Sr2Pt4GaSi3 (P-4m2) was studied in r2SCAN meta-GGA, where its reflectance (450 nm) equals 51 %, its reflectance (550 nm) equals 62 %, its reflectance (633 nm) equals 62 % and its reflectance (650 nm) equals 62 %.

ordered Mg0.5Zn1.5Al (C2/c) was studied in r2SCAN meta-GGA, where its reflectance (450 nm) equals 86 %, its reflectance (550 nm) equals 79 %, its reflectance (633 nm) equals 81 % and its reflectance (650 nm) equals 81 %.

EuPb3 (Pm-3m) was studied in r2SCAN meta-GGA, where its reflectance (450 nm) equals 76 %, its reflectance (550 nm) equals 79 %, its reflectance (633 nm) equals 82 % and its reflectance (650 nm) equals 82 %.

Pd4Cu5Al (P-1) was studied in r2SCAN meta-GGA, where its reflectance (450 nm) equals 57 %, its reflectance (550 nm) equals 62 %, its reflectance (633 nm) equals 65 % and its reflectance (650 nm) equals 65 %.